Calculated properties

Crystal & Space group & System & Functional & Remark & Computed bandgap energy [eV] \\
\hline
Ag$_{2}$BiSbSe$_{4}$ & Imma & (110) slab, 8.6-Å-thick slab & SG4 & doubtful: the gap is so narrow that the bands may be crossed or inverted & 0.1 \\